First-principles data

compound & space group & theory & energy of formation [eV per atom] \\
\hline
Sr3Fe2O5Cl2 & I4/mmm & r2SCAN+U & -2.56 \\
Y3ZnC & Pm-3m & r2SCAN meta-GGA & -0.35 \\
C16H17ClO4 & P-1 & r2SCAN+rVV10 & -0.21 \\
Ac2MnSnO6 & C2/m & r2SCAN+U & -2.93 \\
Zr4Ni3As8 & P-4m2 & r2SCAN meta-GGA & -0.84 \\
ordered Mg0.5Hg0.5Cl2 & C2/m & r2SCAN+rVV10 & -1.51 \\
Cu3Sb2 & Ibam & r2SCAN meta-GGA & 0.09 \\
Ba4HfS6 & R-3c & r2SCAN+rVV10 & -2.35 \\
Ni2Zn3 & R-3m & r2SCAN meta-GGA & -0.19 \\
CdPaCl6 & R-3 & r2SCAN+rVV10 & -1.94 \\
CaTcO4Br & C2/m & r2SCAN meta-GGA & -2.01 \\
TiCoPtGa & F-43m & r2SCAN meta-GGA & -0.72 \\